Computed values

With DFT-HSE06, we obtain for BaAu2GaGe (space group I-4m2) ((110) biaxial strain, ε = -0.75%) a frequency of the lowest Γ-point optical mode (negative values denote imaginary frequencies) of 54.76 cm-1.